Computed values

Crystal & Space group & Theory & Computed E$_{gap}$ [eV] \\
\hline
Ga2AlP2As & P3m1 & DFT-PBE & 1.26 \\